First-principles data

- F absorbed interstitially just under the Si-terminated (112) surface of MoSi2 (tetragonal), 1.2 F/nm², most stable site at depth ≤ 2.15 Å: r2SCAN+rVV10 on rescaled rev-vdW-DF2 geometries (remark: the same calculation in rev-vdW-DF2 missed its lab check on pure metals; a host atom moved far off its site) absorption energy E_abs of F referenced to HF(g) − 1/2 H2(g) (negative when exothermic) 2.21 eV, energy relative to the adsorbed state F* 4.13 eV
- bixbyite In2O3 (space group Ia-3), F on O's site next to interstitial F, charge +1, spin 1/2, about C1 symmetry, nucleus: In with 6 O at 2.08 to 2.26 Å, 2.16 Å from the atom with the most spin: HSE06 hybrid DFT (remark: the isotropic part lacks core polarization) smallest-magnitude principal value of the ¹¹⁵In hyperfine tensor -183 MHz, A(¹¹⁵In) principal value (second largest in magnitude) -187 MHz, A(¹¹⁵In) principal value (largest in magnitude) -202 MHz
- F solute at an asymmetric (10 -6 -4 1)/(8 -6 -2 -9) boundary (θ = 70°) in HCP Ru, lowest-energy solute arrangement identified, 3.97 per nm²: r2SCAN + Landauer transport (remark: this method missed its lab check on pure metals' clean boundaries; the solute changed the boundary's structure; a lower structure may exist) increase in resistance-area product over the clean boundary 0.162 fΩ m², specific resistance 0.921 fΩ m², mean electron reflectance with the (10 -6 -4 1) grain as the incident side 56.6 %, mean electron reflectance with the (8 -6 -2 -9) grain as the incident side 61.8 %, G/A (Landauer) 0.6431 ×10¹⁵ S/m²
- Si0.5Ge0.5(100)(2×1) with one Cl per dimer atom, etch step (*Ge)GeCl3 + *Ge-Cl → *Ge + *Ge + GeCl4(g) (GeCl4 leaving, with a neighbour's Cl; once the site has reacted with 2 Cl2), starting geometry around one Ge atom: Ge-Cl bond of 2.24 Å, Ge-Si bonds of 2.38, 2.38 and 2.43 Å, in a cell of 1.22 nm²: r2SCAN+rVV10 (remark: this method missed its lab check on barriers; a lower path may exist; includes the strain of a crowded layer; one random arrangement of the alloy) activation energy from an intermediate 0.56 eV, reverse barrier height referenced to the adsorbed products 0.81 eV
- densified amorphous SiO2, one HF molecule, at one cell's bottleneck, in a ring of 6 Si and 6 O atoms, centred 1.8 Å from the nearest atom of the undisturbed glass, closest contact H to O 1.38 Å: rev-vdW-DF2 on r2SCAN+rVV10 geometries (remark: not checked against measurements; the glass is a bond-switching model) permeation activation energy EP (maximum along the most favorable pathway through the glass, measured from the free gas) 1.18 eV, bottleneck energy of the easiest diffusion path through the glass, relative to the most stable site 1.51 eV
- regular Si-Si bond with added H near the SiO2/Si(001) interface (model 3), 1.6 Å from interface 1 on the Si side: HISS (remark: one site in one model; the passivant doesn't stay bonded at the defect; the defect moves or rebonds away from this site; not checked against measurements) Eb(H) at constant q = 0 (vs. free H atom, Eb > 0 means bound) 1.87 eV, H binding energy with respect to the isolated atom, Fermi energy at the centre of the Si band gap (positive if binding is favourable) 1.87 eV, binding energy relative to an isolated H atom with the Fermi level at the Si conduction band minimum (positive = bound) 1.92 eV
- the first transition state in the aqueous cleavage of the Si-N bond of Si(OH)2-NH in the ring Si(OH)2NH(SiH2NH)2 (a cluster model of silicon nitride) by F⁻, 3 further explicit waters, etchant at 1 mol/L, associative path; at this point: Si-F forms: B3LYP-D4/C-PCM Si–N distance to the leaving group 1.754 Å, abs(ν_imag) 66 cm^-1, Si···F distance for the bond being formed 2.100 Å, entering group–reaction centre–leaving group angle 80 deg
- cubic V (space group Im-3m), O_i center, ground-state site, O–V coordination number 6, oxygen uptake from H2O with H2 evolution: PBEsol on rescaled r2SCAN geometries (remark: the same calculation in r2SCAN missed its lab check on heats of solution; run without spin, though r2SCAN would give the crystal moments) solution energy without ZPE correction -1.94 eV, solution energy including r2SCAN zero-point energy -2.14 eV
- monoclinic HfO2, Ir_Hf center, spin-polarized, total moment 1 μB at charge state -4 and 0 μB at charge state -5, not the lowest-energy structure but a metastable one at charge state -5: HSE06 hybrid DFT (remark: one charge is never the lowest (negative U); an unsure charge correction) trap level Et − Ev (-4/-5) 5.26 eV, trap depth Ec − Et (-4/-5) 0.46 eV
- bare Ge(001)-(2×1) surface, biaxial strain −1.5%, reaction GeH4(g) → GeH3* + H* (dissociative adsorption) at the two atoms of one dimer (bare Ge and bare Ge), 2.48 nm² simulation cell: rev-vdW-DF2//r2SCAN+rVV10 (remark: not checked against measurements) adsorption energy of the reactant before it reacts (negative values mean binding) -0.30 eV, E(product) − E(separated reactants) -1.30 eV
- clean (100) surface of MgO following HBr adsorption to a coverage of 5.7 molecules/nm², in-plane supercell area: 1.41 nm2: r2SCAN+rVV10 (remark: a rebuilt layer, which a real surface needn't reach; from a provisional projection) arithmetic mean of the Br-Mg ICOHP over added Br atoms bonded to 2 Mg -1.42 eV, mean ICOBI per Br–Mg bond, added Br with 2 Mg neighbours 0.21
- single Al adatom on Al(111) with 25% of the surface-layer atoms replaced by Si: r2SCAN+rVV10 in VASP (remark: not checked against measurements; the added element's arrangement is assumed) lowest hopping diffusion barrier 0.300 eV